Simulation summary

PET-OMAD-S+D3(BJ) (machine-learned potential) gives AlGaHgTeSe$_3$ [#1] a volume of 25.6 Å³/atom.
HSEsol predicts that Ni$_2$PtSi$_4$ [#166] has a volume of 13.2 Å³/atom.
HISS gives Fe$_2$Pb$_2$OS$_2$F$_2$ [#139] (at 2 GPa) a volume of 16.3 Å³/atom.
PET-OMAD-S (machine-learned potential) gives AgPtRu$_2$ [#47] a volume of 14.5 Å³/atom.